Simulation summary

neutral Fe atom interacting with a neutral Co atom in vacuum, lowest-lying electronic state obtained
functional: scalar-relativistic r2SCAN
highest occupied molecular orbital energy at a separation of 0.25 Å: -6.33 eV
highest occupied molecular orbital energy at a separation of 0.3 Å: -4.76 eV
highest occupied molecular orbital energy at a separation of 0.35 Å: -3.45 eV
highest occupied molecular orbital energy at a separation of 0.4 Å: -4.28 eV
highest occupied molecular orbital energy at a separation of 0.45 Å: -4.30 eV
highest occupied molecular orbital energy at a separation of 0.5 Å: -4.80 eV

neutral Zn atom interacting with a neutral Ta atom in vacuum, lowest-lying electronic state obtained
functional: scalar-relativistic r2SCAN
highest occupied molecular orbital energy at a separation of 1.4 Å: -4.55 eV
highest occupied molecular orbital energy at a separation of 1.5 Å: -4.27 eV
highest occupied molecular orbital energy at a separation of 1.6 Å: -3.99 eV
highest occupied molecular orbital energy at a separation of 1.8 Å: -3.62 eV
highest occupied molecular orbital energy at a separation of 2 Å: -3.45 eV
highest occupied molecular orbital energy at a separation of 2.2 Å: -3.78 eV